Ga2Al4As2PSb3 (space group Pm) by r2SCAN+D3(BJ) -> bulk modulus B 67 GPa
rhombohedral LaY2H6F3 (space group R-3m) by GGA-PBEsol -> bulk modulus B 68 GPa
Ni3Cd2Sn2 (space group C2/m) by MACE-MPA-0 (machine-learned potential) -> bulk modulus B 82 GPa
orthorhombic Pd2GeSi (space group Pmc21) by PET-OMat-S (machine-learned potential) -> bulk modulus B 133 GPa
rhombohedral Au3Y3Se5S (space group R3) by GGA-PBE -> bulk modulus B 36 GPa
rhombohedral ScGaIn2O6 (space group R3) by MACE-MPA-0 (machine-learned potential) -> bulk modulus B 164 GPa
monoclinic In4Ga2As3Sb3 (space group C2) by PET-MAD-S 1.6 (machine-learned potential) -> bulk modulus B 50 GPa
Co2AgCu (space group P4mm) by MACE-MPA-0 (machine-learned potential) -> bulk modulus B 123 GPa